## the reaction CH3CH* → CH3C* + H* on Si-terminated ZrSi2(021) (axes c < a < b)
r2SCAN+rVV10//rev-vdW-DF2 results
remark: the same calculation in rev-vdW-DF2 missed its lab check
activation barrier from the adsorbed reactant: 0.84 eV

## reaction Ta(CH3)* → Ta* + CH3* on N-terminated ε-TaN(10-11)
rev-vdW-DF2 results
remark: this method missed its lab check
activation barrier from the adsorbed reactant: 0.98 eV

## the reaction CCCC* → 2 C2* on Si-terminated tetragonal WSi2(112)
rev-vdW-DF2 results
remark: this method missed its lab check; the saddle has no imaginary mode on a rigid slab; the surface itself rearranges
activation barrier from the adsorbed reactant: 1.86 eV

## NH3* dissociation to NH2* + H* on NH/Mo(110) with 7.1 NH species/nm², in-plane cell area 1.12 nm²
RPBE//rev-vdW-DF2 results
remark: the layer rearranges into a lower form than its reference; the layer has a lower arrangement that the search missed; counts from the reactant's rearranged layer; the search may have missed a lower arrangement of the layer
activation barrier from the adsorbed reactant: 0.76 eV

## reaction Cu(acac)2* → Cu(acac)* + acac* on Al-terminated θ-CuAl2(001) precovered with 1.1 acac per nm², 1.83 nm² cell, acac: acetylacetonate
RPBE//rev-vdW-DF2 results
remark: it may split as it lands; the barrier may be far too high, as the path may not begin at the reactant's lowest pose; the surface itself rearranges
activation barrier from the adsorbed reactant: 0.92 eV

## reaction cyclo[C(CH2CH3)(SiH2)CHCHCHCH]* → cyclo[C(CH2CH3)(SiH)CHCHCHCH]* + H* on Ni/Si-terminated NiSi(010) (axes b < a < c)
RPBE//rev-vdW-DF2 results
activation barrier from the adsorbed reactant: 0.19 eV

## reaction SiHF3(a) → SiF3(a) + H(a) on PtSi(011), Si termination, b < a < c axis convention
optB88-vdW//rev-vdW-DF2 results
remark: the same calculation in rev-vdW-DF2 missed its lab check
activation barrier from the adsorbed reactant: 0.47 eV
energy of the transition state relative to the gas-phase reactant: 0.17 eV

## reaction cyclo[C(CH2CH3)CH2CH2CHCH]* → EtCpH* + H* on Rh(211), EtCpH: 1-ethylcyclopentadiene
optB88-vdW//rev-vdW-DF2 results
remark: the same calculation in rev-vdW-DF2 missed its lab check
activation barrier from the adsorbed reactant: 0.26 eV

## surface reaction CH3CH(CH3)NCHCNC(CH2)CH2_ads → CH3CH(CH2)NCHCNC(CH2)CH2_ads + H_ads on single-crystal Ni(111)
rev-vdW-DF2 results
remark: this method missed its lab check
activation barrier from the adsorbed reactant: 0.79 eV

## HfNF(ads) → HfF(ads) + N(ads) on HfN(100) (Hf/N termination)
r2SCAN+rVV10//rev-vdW-DF2 results
remark: the same calculation in rev-vdW-DF2 missed its lab check; the saddle has no imaginary mode on a rigid slab; the program warned about an electronic state
activation barrier from the adsorbed reactant: 3.37 eV

## reaction SiH2Cl2* → SiH2Cl* + Cl* on Co/Si-terminated CoSi(100) precovered with 8.5 Cl per nm², in-plane cell area 1.17 nm²
rev-vdW-DF2 results
remark: this method missed its lab check on clean surfaces' barriers; the surface itself rearranges; it may split as it lands; the layer rearranges into a higher form than its reference, and a lower one may exist
activation barrier from the adsorbed reactant: 2.65 eV

## the reaction IrF6* → IrF5* + F* on Ir(111) precovered with 5.8 CH3 per nm², 1.03 nm² cell
optB88-vdW//rev-vdW-DF2 results
remark: the same calculation in rev-vdW-DF2 missed its lab check on clean surfaces' barriers; the saddle has no imaginary mode on a rigid slab
activation barrier from the adsorbed reactant: 0.38 eV
energy of the transition state relative to the gas-phase reactant: -2.45 eV
energy of the transition state less that on the clean surface, both relative to the gas: -0.11 eV

## the reaction CH3C(CH2)NH* → CH3C(CH2)N* + H* on Cu(111)
optB88-vdW//rev-vdW-DF2 results
remark: the same calculation in rev-vdW-DF2 missed its lab check
activation barrier from the adsorbed reactant: 1.72 eV

## the reaction Al(N(CH3)2)2Br* → Al(N(CH3)2)2* + Br* on Al-terminated Al3Ti(110)
rev-vdW-DF2 results
remark: this method missed its lab check
activation barrier from the adsorbed reactant: 0.31 eV
energy of the transition state relative to the gas-phase reactant: -2.55 eV

## I transfer from adsorbed SiCl2I2 to the Mo/Si-terminated tetragonal MoSi2(110) surface to give SiCl2I* and I*
r2SCAN+rVV10//rev-vdW-DF2 results
remark: the same calculation in rev-vdW-DF2 missed its lab check; the barrier may be too low, as DFT didn't follow the whole path
activation barrier from the adsorbed reactant: 0.27 eV
energy of the transition state relative to the gas-phase reactant: -2.36 eV

## the reaction H2O* → OH* + H* on Co(0001)
optB88-vdW//rev-vdW-DF2 results
remark: the same calculation in rev-vdW-DF2 missed its lab check
activation barrier from the adsorbed reactant: 0.94 eV
energy of the transition state relative to the gas-phase reactant: 0.49 eV

## the reaction Al(N(CH3)2)2(EtCp)* → Al(N(CH3)2)2* + (EtCp)* on Al/Ni-terminated NiAl(110)
RPBE//rev-vdW-DF2 results
remark: an earlier saddle may be higher
activation barrier from the adsorbed reactant: 0.71 eV
energy of the transition state relative to the gas-phase reactant: 0.39 eV

## loss of one H atom from adsorbed CH3CO to the surface, forming CH2CO* and H*, on Si-terminated CoSi2(111)
RPBE//rev-vdW-DF2 results
activation barrier from the adsorbed reactant: 1.40 eV

## elementary step BHOH* + * → BH* + OH* on Ru(0001)
optB88-vdW//rev-vdW-DF2 results
remark: the same calculation in rev-vdW-DF2 missed its lab check; a bond is so stretched that an adsorbate may be little more than its pieces
activation barrier from the adsorbed reactant: 1.69 eV

## decomposition of surface-bound CCCCC to surface-bound CCC and C2 on silicon-terminated NbSi2(10-12)
optB88-vdW//rev-vdW-DF2 results
remark: the same calculation in rev-vdW-DF2 missed its lab check; the surface itself rearranges
activation barrier from the adsorbed reactant: 0.96 eV

## decomposition of adsorbed CH3NH2 to adsorbed CH3 and adsorbed NH2 on Al/Rh-terminated RhAl(110)
r2SCAN+rVV10//rev-vdW-DF2 results
remark: the same calculation in rev-vdW-DF2 missed its lab check
activation barrier from the adsorbed reactant: 1.96 eV
energy of the transition state relative to the gas-phase reactant: 0.81 eV

## reaction SiHF2(a) → SiHF(a) + F(a) on RhSi(011) in the MnP structure with Si termination (axes b < a < c)
r2SCAN+rVV10//rev-vdW-DF2 results
remark: the same calculation in rev-vdW-DF2 missed its lab check
activation barrier from the adsorbed reactant: 0.29 eV

## the reaction CH2CO* → CH2* + CO* on W(110)
rev-vdW-DF2 results
remark: this method missed its lab check
activation barrier from the adsorbed reactant: 0.72 eV
energy of the transition state relative to the gas-phase reactant: -2.27 eV

## the reaction Al(CH3CH(CH2)CH3)2(CH3)* → Al(CH3CH(CH2)CH3)(CH3)* + CH3CH(CH2)CH3* on Al-terminated Al3Ta(110)
rev-vdW-DF2 results
remark: this method missed its lab check; a bond is so stretched that an adsorbate may be little more than its pieces; the saddle has no imaginary mode on a rigid slab; the path may not begin at the reactant's pose
activation barrier from the adsorbed reactant: 0.34 eV